InHf₃O (Pm3̄m) / r2SCAN meta-GGA / heat of formation: -1.01 eV atom⁻¹
Sc5Zr4N10 (C2/m) / r2SCAN meta-GGA / heat of formation: -2.00 eV atom⁻¹
Ti₆Sc₅B₁₀C₆ (P3m1) / r2SCAN+rVV10 / heat of formation: -0.95 eV atom⁻¹
Zr₃Te (Amm2) / r2SCAN meta-GGA / heat of formation: -0.38 eV atom⁻¹